NaPS<sub>2</sub> [R3m] by PET-OMAD-S (machine-learned potential) (remark: without LO-TO splitting) => maximum zone-center phonon frequency (no LO-TO splitting) 385 cm-1